Calculations on HfZrO4 (P-4m2) (+1.2% biaxial strain in the (001) plane) with MACE-MPA-0 (machine-learned potential) yield a volume of 11.8 Å³ per atom.
With SevenNet-l3i5 (machine-learned potential), we obtain for TaBiBa2O6 (I4/m, #87) a volume of 16.2 Å³ per atom.
Calculations on ZrHfCs2Br6 (P-3m1, #164) with PET-OMat-S (machine-learned potential) yield a volume of 35.0 Å³ per atom.
Calculations on PdCoSi2 (P21, #4) (uniaxial [100] strain of +2.4%) with PBEsol yield a volume of 12.3 Å³ per atom.
Calculations on GaSnB2 (R-3m) (at 7.5 GPa) with CHGNet 0.3.0 (machine-learned potential) yield a volume of 13.2 Å³ per atom.
With PET-OMat-S (machine-learned potential), we obtain for NiPd2PtGe4 (Pm, #6) ((001) biaxial strain, ε = -0.75%) a volume of 15.9 Å³ per atom.
Calculations on Ti3WO8 (Cm, #8) with PBEsol yield a volume of 11.3 Å³ per atom.
With AM05, we obtain for Ti2W3 (C2/m) a volume of 15.7 Å³ per atom.